When osmium substituting for hafnium (Os_Hf) in m-hafnium(IV) oxide (charge +3, spin 1/2, about C1 symmetry, nucleus: Hf with 7 O at 2.03 to 2.27 Å, 3.46 Å from the atom with the most spin) is calculated with PBEsol on HSE06 geometries (remark: hardly checked against measurements for such a metal; the isotropic part lacks core polarization), the isotropic hyperfine coupling constant of ¹⁷⁷Hf is 17.3 MHz and the dipolar ¹⁷⁷Hf hyperfine coupling constant T (A∥ = a_iso + 2T) is 2.25 MHz.